Formula  Symmetry  Case  Theory  Remark  Result
Pd₂Ta  Immm  -  AM05  -  DOS within ~0.4 eV of EF 0.592 states/eV per atom
Mg₃Rh₂Sc₃  P6̄2m  neutral Sc monovacancy (VSc), 24-atom cell  r²SCAN-L  -  DOS within ~0.4 eV of EF 0.724 states/eV per atom
AlCo₂Si₂  P3̄m1  Zn atom occupying an Al lattice site (ZnAl), 1 in 9  MS-B86bl  -  DOS within ~0.4 eV of EF 0.361 states/eV per atom
chromium  Pm3̄n  Mg substitutional (MgCr) (12-fold site), 12.5% Mg  r²SCAN+rVV10  -  DOS within ~0.4 eV of EF 0.716 states/eV per atom
FeIr₂W  P4/mmm  neutral W monovacancy (VW), 32-atom cell  PBEsol  -  DOS within ~0.4 eV of EF 0.825 states/eV per atom; spin polarisation of the electronic states near the Fermi level -22.63 %; net spin magnetization integrated over the cell 5.834 Bohr magnetons; max. atomic spin moment ms 1.523 Bohr magnetons
La₆NO₅  C2/m  neutral O monovacancy (VO) (site 1 of 3), 36-atom cell  PBEsol  -  DOS within ~0.4 eV of EF 0.498 states/eV per atom
Mo  Im-3m  Sc substituting for Mo, 1 in 32  HSE06  doubtful  DOS within ~0.4 eV of EF 0.426 states/eV per atom
Ba2CuGeSi2  Fmmm  neutral Cu vacancy, 24-atom cell  BEEF-vdW  -  DOS within ~0.4 eV of EF 0.402 states/eV per atom
NbSe₄Te₄W₃  Pm  neutral Nb on the Te site (NbTe) (site 2 of 4), 24-atom cell  LDA  -  DOS within ~0.4 eV of EF 0.452 states/eV per atom
Co₂Ga₂IrMn₂Ni  P4̄m2  -  PBEsol  -  DOS within ~0.4 eV of EF 0.545 states/eV per atom; spin polarisation of the electronic states near the Fermi level 30.71 %; max. atomic spin moment ms 3.067 Bohr magnetons
GaPdY₂  P2₁/m  neutral Y monovacancy (VY) (next to 4 Ga and 3 Pd), 32-atom cell  HSE06  -  DOS within ~0.4 eV of EF 0.552 states/eV per atom
TiW₇  P4/mmm  -  GAM  -  DOS within ~0.4 eV of EF 0.443 states/eV per atom